Calculated properties

According to optB88-vdW//rev-vdW-DF2, cubic Sc2O3 [Ia-3] (remark: not checked against measurements) has a heat of formation at 298 K from solid scandium and O₂ gas at 1 bar, with harmonic phonons of -3.840 eV atom⁻¹. At the ωB97X-D3(BJ) level, the AlH(CH₃)₂ + Zn(C₂H₅)₂ → AlH(C₂H₅)(CH₃) + Zn(C₂H₅)(CH₃) ligand-exchange transition state in the gas phase (singlet reaction channel) shows a distance between the Zn and C atoms of the bond being made of 2.37 Å and a forming-bond Zn-C Mayer BO of 0.33.